Relaxed structures from a DFT study of the reaction RuF5* → RuF4* + F* on Ru/Si-terminated CsCl-type RuSi(110) precovered with 6.2 Cl per nm²

They can include metastable forms and reference structures, such as a clean host or a free molecule. Learned potentials proposed many of the starting structures, and made any amorphous part.

A slab (Cl6Ru32Si32), relaxed in rev-vdW-DF2 with the first 32 atoms held:
70
Lattice="10.1525 0 0 -3.3842 9.5719 0 0 0 22.5" pbc="T T F"
Ru 0.846 1.196 6
Si 3.384 1.196 6
Ru 5.922 1.196 6
Si 8.46 1.196 6
Si 0 3.59 6
Ru 2.538 3.59 6
Si 5.076 3.59 6
Ru 7.614 3.59 6
Ru -0.846 5.982 6
Si 1.692 5.982 6
Ru 4.23 5.982 6
Si 6.768 5.982 6
Si -1.692 8.375 6
Ru 0.846 8.375 6
Si 3.384 8.375 6
Ru 5.922 8.375 6
Si 0 0 8.072
Ru 2.538 0 8.072
Si 5.076 0 8.072
Ru 7.614 0 8.072
Ru -0.846 2.393 8.072
Si 1.692 2.393 8.072
Ru 4.23 2.393 8.072
Si 6.768 2.393 8.072
Si -1.692 4.786 8.072
Ru 0.846 4.786 8.072
Si 3.384 4.786 8.072
Ru 5.922 4.786 8.072
Ru -2.538 7.179 8.072
Si 0 7.179 8.072
Ru 2.538 7.179 8.072
Si 5.076 7.179 8.072
Ru 0.842 1.203 10.123
Ru 5.934 1.21 10.057
Ru 2.53 3.591 10.122
Si 5.09 3.581 10.146
Ru 7.606 3.574 10.056
Ru -0.834 5.995 10.057
Ru 4.227 5.989 10.123
Si -1.679 8.367 10.146
Ru 0.838 8.36 10.056
Ru 5.914 8.377 10.122
Si 3.451 1.15 10.222
Si 8.441 1.21 10.206
Si -0.046 3.621 10.183
Si 6.835 5.935 10.222
Si 1.672 5.996 10.206
Si 3.338 8.408 10.182
Si 1.84 2.289 12.143
Ru 4.308 2.418 12.139
Ru 5.927 4.705 12.139
Si 5.224 7.075 12.143
Ru -2.46 7.204 12.138
Ru -0.842 9.491 12.139
Si 10.032 0.086 12.179
Si 6.85 2.331 12.198
Ru -0.856 2.497 12.166
Ru 0.743 4.759 12.166
Si 3.262 4.873 12.18
Si 0.083 7.118 12.198
Ru 2.529 7.283 12.165
Ru 4.128 9.544 12.165
Si 4.965 0.085 12.883
Si 8.348 4.869 12.881
Cl 0.852 2.986 14.113
Cl 4.238 7.776 14.114
Cl 4.319 4.127 14.167
Cl -2.449 8.912 14.166
Cl 4.937 0.102 15.005
Cl 8.323 4.891 15.003
